compound  space group  system  theory  electron affinity [eV]
rhombohedral TiGaCl6  R3  freestanding sheet, 1 layer  GGA-PBEsol  5.22
rhombohedral KYS2(11-20) slab  R-3m  6.1 Å film  revPBE  2.29